[PBEsol] model 241321 of the silicon (001) surface with an extra 1 As, 2 B and 1 H: energy referenced to the starting point = -4.29 eV
[PBEsol] HfO2: the (−111) surface of monoclinic HfO2 with 1 O and 4 H added, structure 195c1b: energy referenced to the starting point = -1.31 eV